DFT results

Calculations on an In atom (bonded to 5 O; 3.77 Å from the defect) at interstitial H (charge -1; as H on metal; nearest metals Zn at 1.6 Å, Zn at 1.7 Å, Ga at 3.7 Å, In at 3.8 Å and Zn at 3.9 Å) in low-density amorphous InGaZnO4 (4.75 g/cm³) with LAK on r2SCAN geometries (remark: such values missed their lab check, which had only other elements; a learned potential made the glass; usually not the lowest form at this charge; includes a lasting rearrangement of the glass; the sign means little, as η is near 1) yield a C_Q (e²qQ/h) of ¹¹⁵In of -256 MHz.